Calculated properties

SnBi2CaO6 (R-3), +1.5% biaxial strain in the (0001) plane
functional: MACE-MPA-0+D3(BJ) (machine-learned potential)
E(ε) − E(0): 4.668 meV/atom
average in-plane normal stress (+ tensile, − compressive): 3.206 GPa

hafnium oxide (HfO2) (Pca21), -1% biaxial strain in the (001) plane
functional: DFT-PBE
remark: doubtful
E(ε) − E(0): 3.467 meV/atom

AlMg (R-3m), -1% uniaxial strain along [1-100]
functional: MEAM (force field)
E(ε) − E(0): 0.348 meV/atom
stress along the uniaxial loading direction (positive for tension): -0.565 GPa

Al3AsSb2 (P3m1), -1.5% uniaxial strain along [11-20]
functional: DFT-PBE
E(ε) − E(0): 1.697 meV/atom
stress along the uniaxial loading direction (positive for tension): -1.286 GPa

Nb3Hf3C5 (Cm), -1% biaxial strain in the (100) plane
functional: MACE-MPA-0 (machine-learned potential)
E(ε) − E(0): 3.862 meV/atom
average in-plane normal stress (+ tensile, − compressive): -4.864 GPa

ZrGe2SiO8 (Cmmm), +1.6% biaxial strain in the (001) plane, other dimensions held
functional: PET-MAD-S 1.6+D3(BJ) (machine-learned potential)
E(ε) − E(0): 7.380 meV/atom
average in-plane normal stress (+ tensile, − compressive): 7.190 GPa

GeBiSbTe4, 2D sheet, +3% uniaxial strain along a shortest lattice vector, other dimensions held
functional: SevenNet-l3i5 (machine-learned potential)
E(ε) − E(0): 3.663 meV/atom
σ2D (uniaxial, tensile positive): 1.668 N/m

Zn4CdS5 (R3m), -1.2% biaxial strain in the (0001) plane
functional: DFT-PBEsol
E(ε) − E(0): 2.851 meV/atom
average in-plane normal stress (+ tensile, − compressive): -1.713 GPa

BiLa4Sb3 (Pm-3m), -1.5% uniaxial strain along [001]
functional: SevenNet-0 (machine-learned potential)
E(ε) − E(0): 2.675 meV/atom
stress along the uniaxial loading direction (positive for tension): -1.644 GPa

SnSiGeO6 (P1), -1.5% biaxial strain in the (001) plane
functional: rigid-ion Morse (force field)
E(ε) − E(0): 1.173 meV/atom
average in-plane normal stress (+ tensile, − compressive): -0.777 GPa

LuSi2NbO8 (I-4m2), +1.2% biaxial strain in the (100) plane
functional: DFT-PBEsol
E(ε) − E(0): 4.648 meV/atom
average in-plane normal stress (+ tensile, − compressive): 6.030 GPa

TiSiO4 (P-6m2), +1% uniaxial strain along [1-100]
functional: DFT (LDA)
E(ε) − E(0): 0.509 meV/atom
stress along the uniaxial loading direction (positive for tension): 0.795 GPa

Mg2PCl (R3m), -2.4% biaxial strain in the (0001) plane
functional: DFT-PBE
E(ε) − E(0): 9.390 meV/atom
average in-plane normal stress (+ tensile, − compressive): -2.455 GPa

Si2CGe (R3m), +1% biaxial strain in the (0001) plane
functional: DFT-PBE
remark: doubtful
E(ε) − E(0): 1.242 meV/atom

Ge4SSe2Te (Pm), -0.5% biaxial strain in the (001) plane
functional: rev-vdW-DF2
E(ε) − E(0): 0.426 meV/atom
average in-plane normal stress (+ tensile, − compressive): -0.474 GPa

orthorhombic perovskite strontium zirconate (Pnma), +2.25% biaxial strain in the (001) plane
functional: rigid-ion Morse (force field)
E(ε) − E(0): 12.40 meV/atom
average in-plane normal stress (+ tensile, − compressive): 6.169 GPa